Q: What does r2SCAN+rVV10 give for Mo2CCl2 [P-3m1]?
A: The compression modulus is 67 GPa.

Task: estimate the r²SCAN result for RbMo₂₆Bi₄ [P4/mmm].
Answer: compression modulus 106 GPa

Q: What does r2SCAN+rVV10 give for Li$_4$Hg$_{29}$Mn$_2$Se$_{32}$ [Cmm2, No. 35]?
A: The compression modulus is 49 GPa.

Q: What does r²SCAN give for Pt$_4$AgAu [C2/m, No. 12]?
A: The compression modulus is 200 GPa.

Task: estimate the r²SCAN result for Nb$_2$C [Pbcn, No. 60].
Answer: compression modulus 248 GPa

Task: estimate the r²SCAN result for Y$_6$Mg$_5$Si$_4$ [Immm, No. 71].
Answer: compression modulus 56 GPa

Task: estimate the r2SCAN+rVV10 result for TlZr2AsSe2 [P-6m2].
Answer: compression modulus 58 GPa

Task: estimate the GGA-PBEsol result for Ti$_5$ZnSb$_3$ [P6$_3$/mcm, No. 193].
Answer: compression modulus 129 GPa

Task: estimate the r²SCAN result for CoRuP2 [Pmc21].
Answer: compression modulus 211 GPa

Q: What does r2SCAN+rVV10 give for (NH4)2C2O4·H2O [Pba2]?
A: The compression modulus is 23 GPa.

Task: estimate the r²SCAN result for KSrPaZrO$_6$ [P2$_1$, No. 4].
Answer: compression modulus 130 GPa

Task: estimate the r2SCAN+rVV10 result for Fr$_2$SrF$_4$ [Pbam, No. 55].
Answer: compression modulus 31 GPa